## tetragonal Ge1 Si2 Sn1 [P-4m2, no. 115], V_Si^0, 32-atom cell, μi = μi(pure element)
AM05 results
remark: doubtful: it includes the strain energy of another functional's geometry
E_form: 1.84 eV

## monoclinic Ni1 Si8 Ti7 [Cm, no. 8], V_Si^0 (site 6 of 6), 32-atom cell, μi = μi(pure element)
DFT (PBEsol) results
remark: doubtful: it includes the strain energy of another functional's geometry
E_form: 2.58 eV

## trigonal In4 S2 Se1 Te1 [P3m1, no. 156], V_Te^0, 32-atom cell, μi = μi(pure element)
PBE+D3(BJ) results
E_form: 1.26 eV

## rhombohedral C2 Hf1 Ti1 [R-3m, no. 166], V_Hf^0, 28-atom cell, μi = μi(pure element)
r2SCAN+rVV10 results
remark: doubtful: it includes the strain energy of another functional's geometry
E_form: 9.50 eV

## monoclinic Ge1 O6 Si2 [C2, no. 5], V_Ge^0, 36-atom cell, μi = μi(pure element)
SCAN results
remark: doubtful: it includes the strain energy of another functional's geometry
E_form: 13.09 eV

## cubic Mg3 O4 Zn1 [Pm-3m, no. 221], V_O^0 (next to 6 Mg), 32-atom cell, μi = μi(pure element)
DFT (PBE) results
E_form: 6.66 eV

## rhombohedral Si2 Ta1 Zr1 [R-3m, no. 166], V_Zr^0, 28-atom cell, μi = μi(pure element)
DFT (PBE) results
E_form: 3.31 eV

## trigonal Al3 As1 P1 Sb1 [P3m1, no. 156], V_Al^0 (next to 1 As and 3 Sb), 24-atom cell, μi = μi(pure element)
r2SCAN meta-GGA results
remark: doubtful
E_form: 2.41 eV

## rock-salt LaSb [Fm-3m], neutral La vacancy, 32-atom cell, La-rich
DFT-LDA results
E_form: 5.70 eV

## Ga4Al4As3Sb5 [P1], neutral Ga vacancy (site 2 of 4), 32-atom cell, from the pure elements
DFT (PBE) results
E_form: 2.36 eV

## trigonal Al2 Ga3 In1 P6 [P3m1, no. 156], V_P^0 (site 4 of 6), 36-atom cell, μi = μi(pure element)
MACE-MPA-0 (machine-learned potential) results
E_form: 3.10 eV

## monoclinic Al3 As6 Ga2 In1 [Pm, no. 6], V_As^0 (site 5 of 6), 24-atom cell, μi = μi(pure element)
revPBE+D3(BJ) results
remark: doubtful: it includes the strain energy of another functional's geometry
E_form: 2.47 eV

## monoclinic Ge2 Sn3 [Cm, no. 8], V_Ge^0 (site 2 of 4), 30-atom cell, Ge-rich growth conditions
DFT (PBE) results
remark: doubtful: it includes the strain energy of another functional's geometry
E_form: 0.86 eV

## NaLiBa6N2 [P-6m2], neutral Ba interstitial, 30-atom cell, from the pure elements
SevenNet-l3i5 (machine-learned potential) results
E_form: 0.73 eV

## orthorhombic Mo1 Se8 Ta1 W2 [Pmm2, no. 25], W_i^0, 24-atom cell, μi = μi(pure element)
rev-vdW-DF2 results
remark: doubtful: the cells may differ in a second way, such as a distortion that only some of them made, so their differences needn't come from the stated change
E_form: 2.79 eV

## NaLiAg2Cl4 [Pmm2], neutral Ag-on-Li antisite, 32-atom cell, from the pure elements
PBE+D3(BJ) results
remark: doubtful: it includes the strain energy of another functional's geometry
E_form: 2.89 eV

## monoclinic Ag1 Al6 [C2/m, no. 12], Al_Ag^0, 28-atom cell, Al-rich growth conditions
PET-OMat-S (machine-learned potential) results
E_form: -0.02 eV

## GaTiTaO6 [P42nm], neutral Ga-on-Ti antisite, 36-atom cell, from the pure elements
r2SCAN meta-GGA results
remark: doubtful: it includes the strain energy of another functional's geometry
E_form: 5.85 eV

## cubic Mn2 O7 Y2 [Fd-3m, no. 227], V_Mn^0, 44-atom cell, μi = μi(pure element)
r2SCAN+rVV10 results
E_form: 12.47 eV

## rhombohedral Bi1 Sb1 Se4 Sn1 [R3m, no. 160], V_Sb^0, 28-atom cell, μi = μi(pure element)
rev-vdW-DF2 results
E_form: 1.36 eV

## trigonal Nb4 Se7 Te1 [P3m1, no. 156], V_Se^0 (site 5 of 7), 36-atom cell, μi = μi(pure element)
PW91 results
remark: doubtful: it includes the strain energy of another functional's geometry
E_form: 2.21 eV

## triclinic Al1 Ga4 In1 P6 [P1, no. 1], Ga_P^0 (site 2 of 6), 24-atom cell, μi = μi(pure element)
PET-OMat-S (machine-learned potential) results
E_form: 2.55 eV

## trigonal Hf2 S1 Se1 Te2 [P3m1, no. 156], V_S^0, 24-atom cell, μi = μi(pure element)
PET-MAD-S 1.6 (machine-learned potential) results
remark: doubtful: it includes the strain energy of another functional's geometry
E_form: 4.69 eV

## BaTaO3 [Pm-3m], neutral Ba vacancy, 35-atom cell, from the pure elements
r2SCAN meta-GGA results
remark: doubtful: it includes the strain energy of another functional's geometry
E_form: 1.64 eV

## monoclinic Bi1 S4 Ta1 [Cm, no. 8], V_Ta^0, 36-atom cell, μi = μi(pure element)
PET-MAD-S 1.6 (machine-learned potential) results
remark: doubtful: it includes the strain energy of another functional's geometry
E_form: 4.67 eV

## tetragonal Ge3 Sn1 [P-4m2, no. 115], Ge_i^0, 32-atom cell, Ge-rich growth conditions
PET-OMAD-S (machine-learned potential) results
E_form: 2.10 eV

## Li2AgAlN2 [Pmn21], neutral Ag vacancy, 24-atom cell, from the pure elements
DFT (PBE) results
E_form: -0.81 eV

## orthorhombic Al1 In3 N3 Sb1 [Pmm2, no. 25], Al_Sb^0, 32-atom cell, μi = μi(pure element)
SevenNet-l3i5 (machine-learned potential) results
E_form: 0.62 eV

## Zn2SiO4-II, Li_i^0, 28-atom cell, μi = μi(pure element)
DFT (PBEsol) results
E_form: 0.75 eV

## hexagonal Cu10 Hf1 Sr1 [P6/mmm, no. 191], V_Cu^0 (site 2 of 3), 36-atom cell, μi = μi(pure element)
DFT (PBEsol) results
E_form: 1.12 eV

## trigonal Al2 Ga1 N3 [P-3m1, no. 164], N_i^0, 24-atom cell, μi = μi(pure element)
r2SCAN meta-GGA results
E_form: 5.38 eV

## YSc2In2N5 [Cm], neutral Sc vacancy (site 2 of 2), 30-atom cell, from the pure elements
TPSS results
remark: doubtful: it includes the strain energy of another functional's geometry
E_form: 9.35 eV